r2SCAN run on P at the Σ9 (114)[1-10] symmetric tilt grain boundary in fcc Rh, dopant on Rh site, 3.26 dopant atoms/nm² (remark: the solute changed the boundary's structure) finished: shortest P–Rh interatomic distance = 2.29 angstrom, shortest phosphorus-phosphorus distance = 2.69 angstrom, Bader charge on the phosphorus solute = 0.24 e, Δδn (normal expansion, relative to clean GB) = 0.01 angstrom